Calculated properties

vdW-DF2 gives triclinic FeTeCl₇ (#1) (remark: doubtful: it includes the strain energy of another functional's geometry) a formation energy of -0.86 eV atom⁻¹.